the reaction Ru(cymene)(tmm)* → Ru(tmm)* + cymene* on Ru(0001) precovered with 3.8 NH per nm², 1.59 nm² cell, cymene: p-cymene, tmm: trimethylenemethane
functional: RPBE//rev-vdW-DF2
remark: the path may rise further; any barrier to entering the layer is left out; only an estimate, as no saddle converged
saddle-point energy with respect to the gaseous reactant: 2.89 eV

the reaction MoCl4* → MoCl3* + Cl* on Mo(321) precovered with 12.6 NH per nm², 1.11 nm² cell
functional: optB88-vdW//rev-vdW-DF2
remark: the same calculation in rev-vdW-DF2 missed its lab check on clean surfaces' barriers; any barrier to entering the layer is left out
saddle-point energy with respect to the gaseous reactant: -3.75 eV

reaction RhCp(CO)2* → Rh(CO)2* + (Cp)* on Rh(211) precovered with 1.7 (Cp) per nm², 1.78 nm² surface supercell
functional: optB88-vdW//rev-vdW-DF2
remark: the same calculation in rev-vdW-DF2 missed its lab check on clean surfaces' barriers; the layer rearranges into a higher form than its reference, and a lower one may exist; the search may have missed a lower arrangement of the layer
saddle-point energy with respect to the gaseous reactant: -3.57 eV

reaction Ir(hfac)(CO)2* → Ir(hfac)(CO)* + CO* on Ir(211) precovered with 7.7 CO per nm², 1.82 nm² cell, hfac: hexafluoroacetylacetonate
functional: rev-vdW-DF2
remark: this method missed its lab check on clean surfaces' barriers
saddle-point energy with respect to the gaseous reactant: -1.23 eV
transition-state destabilization relative to the clean surface, both energies referenced to the gas (positive = less stable): 2.95 eV